First-principles data

Formula & System & Theory & Remark & Result \\
\hline
monoclinic HfO2 & Ti(Hf)–C(O) center, charge +4, at a 3-fold site of O, C1 symmetry, local vibrational mode: the 3rd highest of 3 & r²SCAN & may lie within the host's longitudinal optical band & mode kinetic energy fraction on O at 1.34 Å from the defect's C 0.43; mode kinetic energy fraction on O at 1.29 Å from the defect's C 0.39; proportion of the vibrational mode's kinetic energy localised on the carbon of the defect 0.12 \\
Si-terminated C54 TiSi2(010) with 16.0 O atoms per nm², deposited at random and annealed & mean of 2 samples, cut with its top layer 0.72 Å above the next (Ti) layer, 163 Å² surface cell, with a the shortest axis and c the longest & r²SCAN & the bare face reconstructs in this cell & d_Si-O (mean, added atom–substrate bonds) 1.69 Å; d_Ti-O (mean, added atom–substrate bonds) 1.95 Å \\
2,2,6,6-tetramethyl-3,5-heptanedione (enol) adsorbed on hydroxylated monoclinic ZrO2(-111), with 4.5 bridging OH per nm² & 0.56 intact molecules per nm² & r2SCAN+rVV10 & at best metastable, as a reacted form is lower in r2SCAN+rVV10 & closest bonding distance of adsorbate O to surface Zr 2.38 Å; largest change in O–H bond distance upon adsorption -0.024 Å; maximum adsorption-induced C–C bond length change -0.010 Å; largest change in C–O bond distance upon adsorption 0.010 Å \\
Al3Sc & open [11-2] step on the (111) surface, L12 structure, unreconstructed, one layer high, from the vicinal (132) surface with terraces 5.8 Å wide, second lowest-energy edge termination in PBEsol at midway chemical potentials, whose least coordinated atom is Al with 6 neighbours, with 0.33 fewer Sc atoms per period than the crystal and its terraces would have, mean over the Al atoms with 11 neighbours within 3.46 Å & GGA-PBEsol & - & atomic shift from the bulk-truncated position perpendicular to the vicinal plane (positive toward the vacuum) 0.10 Å; mean bond-length relaxation (d − d_bulk)/d_bulk 0.1 % \\
indium gallium oxide (amorphous, 1 In per 2 Ga) & O atom (bonded to 1 In and 2 Ga at 1.85 to 2.17 Å), melt-quench model no. 1, without defects & r2SCAN with semicore states & such values missed their lab check; a learned potential made the glass & ¹⁷O QCC (C_Q) 6.18 MHz \\
non-crystalline SiO2 with 1 mol of OH per 6 mol of Si (simulation cell Si36O75H6) & one H2O molecule, single-cell bottleneck in a ring containing 7 silicon and 7 oxygen atoms, center-to-nearest-atom distance 2.04 Å in the pristine glass, closest approach 1.97 Å between H and O, evaluated at the transition state & r2SCAN+rVV10 & the glass is a bond-switching model & harmonic wavenumber ν̃ of the highest-frequency guest mode in a rigid glass matrix 3850 cm⁻¹; 2nd largest harmonic wavenumber of the guest species with the host immobilized 3750 cm⁻¹; 3rd highest harmonic vibrational wavenumber of the guest in the rigid glass 1620 cm⁻¹; 4th highest harmonic normal-mode frequency of the gas species with the glass network fixed 500 cm⁻¹; 5th highest harmonic normal-mode frequency of the gas species with the glass network fixed 370 cm⁻¹; 6th highest harmonic normal-mode frequency of the gas species with the glass network fixed 310 cm⁻¹ \\
amorphous Al2O3 film surface with an areal OH density of 7.2/nm² & MoCl5 adsorbed on a full inhibitor layer of CF3C2H4SH (bound by CF3C2H4SH + OH* → C3H4SF3* + H2O; 2.7 per nm²), 1.11 nm² of surface per supercell & r2SCAN+rVV10 & not checked against measurements; one patch of a glass that a learned potential made; the slab has a lower form & molecular adsorption energy, E(surface + molecule) − E(surface) − E(molecule) -1.85 eV \\
indium gallium oxide (amorphous, 1 In per 5 Ga) & O atom (bonded to 3 Ga at 1.83 to 1.90 Å), melt-quench model no. 2, without defects & r²SCAN & such values missed their lab check; a learned potential made the glass & ¹⁷O QCC (C_Q) 5.65 MHz; quadrupolar asymmetry 0.35 \\
bare Ru(0001) & reaction [C6H17N2Si]* + Ru(chd)(CO)3 → [C6H17N2Si]Ru(chd)(CO)2* + CO (Ru(chd)(CO)3 = tricarbonyl(1,3-cyclohexadiene)ruthenium) at a full inhibitor layer of bis(dimethylamino)dimethylsilane (bound by SiMe2(NMe2)2 → SiC6H17N2* + ½ H2; 1.9 per nm²), 1.57 nm² cell & optB88-vdW//r2SCAN+rVV10 & not checked against measurements; a spectator ligand has slipped on or left its metal; from a constrained structure, not a true saddle; the true top may be higher & ETS relative to the separated reactants 1.19 eV; surface reaction barrier starting from the adsorbed state 1.90 eV \\
W(CO)6 adsorbed on bare TiN(100) & coverage 0.86 per nm², intact & r2SCAN+rVV10 & - & closest bonding distance of adsorbate O to surface Ti 2.10 Å; closest bonding distance of adsorbate C to surface Ti 2.13 Å; largest change in W–C bond distance upon adsorption 0.182 Å; largest change in C–O bond distance upon adsorption 0.096 Å \\
AlN(0001) with 0.75 ML NH2 + 0.25 ML NH3 on the surface Al atoms & reaction N-H* + MoOF4 → N-MoF4(OH)*, 1.00 nm² of surface per supercell & HSE06-D3(BJ)//r2SCAN+rVV10 & r2SCAN+rVV10 missed its lab check on barriers; a lower path may exist; other bonds change too; the polar slab has an unscreened field & ETS relative to the separated reactants -0.40 eV \\
gas-phase reaction MoOBr2 → MoBr2 + O & - & a collision-limit estimate on ωB97M-V//PBE0-D3(BJ) with Lindemann falloff & not checked against measurements & decadic logarithm of the maximum rate coefficient in s⁻¹ at 300 °C in 100 Pa of N2 -42.8 \\